Simulation summary

1. amorphous In-Ga oxide (In:Ga = 1:1), In atom (bonded to 6 O; 3.54 Å from the defect) at interstitial H (charge -1; as H on metal; nearest metals Ga at 1.6 Å, Ga at 2.0 Å, Ga at 2.8 Å, In at 3.2 Å and In at 3.2 Å): LAK on r2SCAN geometries (remark: such values missed their lab check, which had only other elements; a learned potential made the glass; usually not the lowest form at this charge) ¹¹⁵In nuclear quadrupole coupling constant (C_Q) -153 MHz
2. amorphous In-Zn oxide (In:Zn = 5:1), In atom (bonded to 5 O; 3.48 Å from the defect) at interstitial H (charge +1; as a hydroxyl; nearest metals In at 2.6 Å, In at 2.7 Å, In at 2.7 Å, In at 2.8 Å and In at 3.0 Å): HSE06 on r2SCAN geometries (remark: such values missed their lab check, which had only other elements; a learned potential made the glass) ¹¹⁵In nuclear quadrupole coupling constant (C_Q) 142 MHz
3. amorphous form of InGaZnO₄, In atom (bonded to 5 O at 2.01 to 2.36 Å), melt-quench model no. 4, without defects: r2SCAN with semicore states (remark: such values missed their lab check, which had only other elements; a learned potential made the glass) ¹¹⁵In nuclear quadrupole coupling constant (C_Q) -264 MHz
4. non-crystalline In–Ga–Zn oxide with [In]:[Ga]:[Zn] = 4:1:1, In atom (bonded to 6 O; 2.23 Å from the defect) at an O vacancy (charge +2; the missing O was bonded to 3 In and 1 Ga; nearest metals In at 2.2 Å, In at 2.3 Å, In at 2.4 Å, Ga at 2.4 Å and In at 3.1 Å): r2SCAN (remark: such values missed their lab check, which had only other elements; a learned potential made the glass) ¹¹⁵In nuclear quadrupole coupling constant (C_Q) -224 MHz, η (EFG) 0.68
5. amorphous oxide of In and Zn in the atomic ratio 2:1, In atom (bonded to 4 O at 2.06 to 2.16 Å), melt-quench model no. 1, without defects: HSE06 on r2SCAN geometries (remark: such values missed their lab check, which had only other elements; a learned potential made the glass) ¹¹⁵In nuclear quadrupole coupling constant (C_Q) -368 MHz
6. non-crystalline In–Ga–Zn oxide with [In]:[Ga]:[Zn] = 2:1:3, In atom (bonded to 5 O; to 6 O without the defect; 2.52 Å from the defect) at interstitial H (charge -1; as H on metal; nearest metals In at 1.8 Å, In at 2.5 Å, In at 2.9 Å, In at 3.2 Å and Zn at 3.3 Å): HSE06 on r2SCAN geometries (remark: such values missed their lab check, which had only other elements; a learned potential made the glass; usually not the lowest form at this charge) ¹¹⁵In nuclear quadrupole coupling constant (C_Q) -259 MHz
7. non-crystalline In–Ga–Zn oxide with [In]:[Ga]:[Zn] = 3:1:1, In atom (bonded to 4 O; to 5 O without the defect; 3.46 Å from the defect) at interstitial H (charge -1; as a hydroxyl; nearest metals In at 2.7 Å, In at 2.7 Å, In at 3.0 Å, In at 3.3 Å and In at 3.5 Å): r2SCAN (remark: such values missed their lab check, which had only other elements; a learned potential made the glass; it may ionize in a larger cell; metals trap two of the electrons, and in HSE06 such forms are almost never as stable as charge +1) ¹¹⁵In nuclear quadrupole coupling constant (C_Q) -224 MHz, η (EFG) 0.85
8. non-crystalline In–Ga–Zn oxide with [In]:[Ga]:[Zn] = 2:1:1, In atom (bonded to 4 O at 1.99 to 2.17 Å), melt-quench model no. 5, without defects: HSE06 on r2SCAN geometries (remark: such values missed their lab check, which had only other elements; a learned potential made the glass) ¹¹⁵In nuclear quadrupole coupling constant (C_Q) -299 MHz
9. amorphous In-Ga-Zn oxide (In:Ga:Zn = 2:1:2), In atom (bonded to 5 O; 2.82 Å from the defect) at an O vacancy (charge +2; the missing O was bonded to 2 In and 1 Zn; nearest metals In at 2.3 Å, In at 2.4 Å, Zn at 2.8 Å, In at 2.8 Å and In at 3.1 Å): HSE06 on r2SCAN geometries (remark: such values missed their lab check, which had only other elements; a learned potential made the glass) ¹¹⁵In nuclear quadrupole coupling constant (C_Q) 132 MHz
10. amorphous In-Ga-Zn oxide (In:Ga:Zn = 5:1:3), In atom (bonded to 6 O at 2.09 to 2.40 Å), defect-free, quenched sample 4: r2SCAN (remark: such values missed their lab check, which had only other elements; a learned potential made the glass) ¹¹⁵In nuclear quadrupole coupling constant (C_Q) -292 MHz, η (EFG) 0.68
11. non-crystalline In–Ga–Zn oxide with [In]:[Ga]:[Zn] = 10:1:1, In atom (bonded to 6 O at 2.10 to 2.43 Å), melt-quench model no. 3, without defects: LAK on r2SCAN geometries (remark: such values missed their lab check, which had only other elements; a learned potential made the glass) ¹¹⁵In nuclear quadrupole coupling constant (C_Q) 253 MHz
12. non-crystalline In–Ga–Zn oxide with [In]:[Ga]:[Zn] = 4:2:3, In atom (bonded to 7 O at 2.15 to 2.40 Å), melt-quench model no. 3, without defects: r2SCAN (remark: such values missed their lab check, which had only other elements; a learned potential made the glass) ¹¹⁵In nuclear quadrupole coupling constant (C_Q) -122 MHz, η (EFG) 0.58
13. amorphous form of In₂O₃, In atom (bonded to 6 O; 2.67 Å from the defect) at interstitial H (charge -1; as a hydroxyl; nearest metals In at 2.6 Å, In at 2.7 Å, In at 3.0 Å, In at 3.1 Å and In at 3.2 Å): LAK on r2SCAN geometries (remark: such values missed their lab check, which had only other elements; a learned potential made the glass; it may ionize in a larger cell; metals trap two of the electrons, and in HSE06 such forms are almost never as stable as charge +1; includes a lasting rearrangement of the glass) ¹¹⁵In nuclear quadrupole coupling constant (C_Q) -151 MHz
14. non-crystalline In–Ga–Zn oxide with [In]:[Ga]:[Zn] = 5:1:6, In atom (bonded to 5 O; 3.27 Å from the defect) at interstitial H (charge -1; as H on metal; nearest metals Zn at 1.6 Å, In at 2.0 Å, Zn at 3.0 Å, Ga at 3.1 Å and Zn at 3.2 Å): HSE06 on r2SCAN geometries (remark: such values missed their lab check, which had only other elements; a learned potential made the glass; usually not the lowest form at this charge) ¹¹⁵In nuclear quadrupole coupling constant (C_Q) 367 MHz
15. amorphous oxide of In and Ga in the atomic ratio 1:2, In atom (bonded to 5 O; 3.24 Å from the defect) at an O vacancy (charge +2; the missing O was bonded to 1 In and 2 Ga; nearest metals Ga at 1.7 Å, Ga at 1.9 Å, In at 2.2 Å, In at 3.2 Å and Ga at 3.5 Å): LAK on r2SCAN geometries (remark: such values missed their lab check, which had only other elements; a learned potential made the glass) ¹¹⁵In nuclear quadrupole coupling constant (C_Q) 281 MHz
16. non-crystalline In–Ga–Zn oxide with [In]:[Ga]:[Zn] = 1:3:2, In atom (bonded to 4 O; to 6 O without the defect; 3.24 Å from the defect) at interstitial H (charge -1; as a hydroxyl; nearest metals Zn at 2.3 Å, Ga at 2.4 Å, Ga at 2.4 Å, In at 2.8 Å and In at 3.2 Å): LAK on r2SCAN geometries (remark: such values missed their lab check, which had only other elements; a learned potential made the glass; metals trap two of the electrons, and in HSE06 such forms are almost never as stable as charge +1; includes a lasting rearrangement of the glass) ¹¹⁵In nuclear quadrupole coupling constant (C_Q) -357 MHz
17. amorphous In-Ga-Zn oxide (In:Ga:Zn = 1:2:1), In atom (with a share of the trapped electrons; neighbours O at 2.10, 2.17, 2.38 and 2.42 Å; nearest metal In at 2.81 Å; 3.99 Å from the defect) at interstitial H (charge -1; as a hydroxyl; nearest metals Zn at 2.3 Å, Zn at 2.4 Å, Ga at 2.5 Å, In at 2.7 Å and In at 3.0 Å): r2SCAN (remark: such values missed their lab check, which had only other elements; a learned potential made the glass; metals trap two of the electrons, and in HSE06 such forms are almost never as stable as charge +1) ¹¹⁵In nuclear quadrupole coupling constant (C_Q) 314 MHz, η (EFG) 0.51
18. non-crystalline In–Ga–Zn oxide with [In]:[Ga]:[Zn] = 3:1:2, In atom (bonded to 5 O at 2.02 to 2.24 Å), melt-quench model no. 4, without defects: r2SCAN with semicore states (remark: such values missed their lab check, which had only other elements; a learned potential made the glass) ¹¹⁵In nuclear quadrupole coupling constant (C_Q) -106 MHz
19. amorphous In-Ga-Zn oxide (In:Ga:Zn = 2:2:1), In atom (bonded to 4 O at 2.00 to 2.10 Å), defect-free, quenched sample 4: r2SCAN (remark: such values missed their lab check, which had only other elements; a learned potential made the glass) ¹¹⁵In nuclear quadrupole coupling constant (C_Q) -331 MHz, η (EFG) 0.44
20. non-crystalline In–Ga–Zn oxide with [In]:[Ga]:[Zn] = 1:1:2, In atom (bonded to 6 O at 2.14 to 2.36 Å), melt-quench model no. 3, without defects: r2SCAN (remark: such values missed their lab check, which had only other elements; a learned potential made the glass) ¹¹⁵In nuclear quadrupole coupling constant (C_Q) -189 MHz, η (EFG) 0.45
21. amorphous oxide of In and Ga in the atomic ratio 3:1, In atom (bonded to 6 O at 2.03 to 2.33 Å), melt-quench model no. 1, without defects: LAK on r2SCAN geometries (remark: such values missed their lab check, which had only other elements; a learned potential made the glass) ¹¹⁵In nuclear quadrupole coupling constant (C_Q) 197 MHz
22. amorphous oxide of In and Ga in the atomic ratio 1:5, In atom (bonded to 5 O and 1 H; to 6 O without the defect; 2.08 Å from the defect) at an O vacancy holding one H (charge -1; as H on metal; the missing O was bonded to 1 In and 3 Ga; nearest metals Ga at 1.5 Å, Ga at 2.1 Å, Ga at 2.1 Å, In at 2.3 Å and In at 3.5 Å): LAK on r2SCAN geometries (remark: such values missed their lab check, which had only other elements; a learned potential made the glass; metals trap two of the electrons, and in HSE06 such forms are almost never as stable as charge +1) ¹¹⁵In nuclear quadrupole coupling constant (C_Q) 197 MHz
23. non-crystalline In–Ga–Zn oxide with [In]:[Ga]:[Zn] = 1:1:4, In atom (bonded to 5 O and 1 H; to 5 O without the defect; 2.32 Å from the defect) at interstitial H (charge -1; as H on metal; nearest metals Ga at 1.5 Å, In at 2.3 Å, Zn at 2.5 Å, Zn at 2.5 Å and Zn at 3.1 Å): r2SCAN (remark: such values missed their lab check, which had only other elements; a learned potential made the glass; usually not the lowest form at this charge; includes a lasting rearrangement of the glass) ¹¹⁵In nuclear quadrupole coupling constant (C_Q) -141 MHz, η (EFG) 0.39